{"formula": "loss of one O atom from adsorbed HCOOH to the Ru(0001) surface, leaving CHOH* and O*, at a fluorine precoverage of 11.8 atoms per nm²", "case": "lateral cell area: 1.02 nm²", "xc": "harmonic transition-state theory on optB88-vdW//rev-vdW-DF2", "remark": "the same calculation in rev-vdW-DF2 missed its lab check on clean surfaces' barriers", "log10 of the forward rate constant in s⁻¹ (200 °C)": -6.8, "log10 of the forward rate constant in s⁻¹ (300 °C)": -3.6, "log10 of the forward rate constant in s⁻¹ (400 °C)": -1.3, "log10 of the backward rate constant in s⁻¹ (300 °C, per site at unit coverages)": 8.5, "log10 of the reaction probability per collision from the gas (300 °C, if the layer doesn't block it)": -8.8}
{"formula": "one Cs atom on free-standing monolayer 1H-WS2 with O in place of one S of the upper face", "case": "where it lands from above", "xc": "r2SCAN+rVV10", "remark": "this method missed its lab check", "height above the sheet's mid-plane [Å]": 3.85}